r²SCAN predicts that NbPd9Sn2 [P4/mmm, tetragonal] has a DOS at the Fermi level (SOC included) of 0.33 per eV per atom.
r²SCAN predicts that HoPt2Si [Pnma, orthorhombic] has a DOS at E_F of 0.36 per eV per atom.
r²SCAN predicts that MoRu4Al3 [P4/mmm, tetragonal] has an E_f of -0.63 eV/atom.
r2SCAN+rVV10 gives C14H6CuN7 [C2221, orthorhombic] an energy separation between the two highest valence bands of 0.00 eV.
r²SCAN predicts that SrLa2Au6 [P6/mmm] has a calculated VBM–CBM gap of 0.00 eV.
r²SCAN predicts that Zr4FeGa [P4/mcc] has a DOS at E_F of 0.81 per eV per atom.
r²SCAN predicts that Mn6FeCo [P4/mmm, tetragonal] has a slope of ln(magnetic moment) vs. ln(volume) of 0.72 and a bulk modulus (K) of 112 GPa.
r²SCAN gives NbCoRuIr [Pmmm, orthorhombic] a calculated energy gap including spin-orbit interaction of 0.00 eV.